N6Sc5Ti (P-3m1, no. 164) by r²SCAN -> DOS near EF (about ±0.4 eV) 0.137 states/eV per atom
Co (Fmmm, no. 69) by GGA-PBE (remark: not the ground state) -> DOS near EF (about ±0.4 eV) 2.034 states/eV per atom, maximum site-projected spin moment 1.498 μ_B; vs experiment: Co (phase not stated): ordered moment 1.71 μB (for Co, net of 3d and 4s parts, neutron diffraction)
B2CrW2 (Pnnm, no. 58) by GGA-PBE -> calculated band gap on the k-point mesh, which may exceed the true gap (0 if below 0.1 eV) 0.00 eV
α-AlLiO2 by GGA-PBEsol -> calculated minimum direct band gap 6.872 eV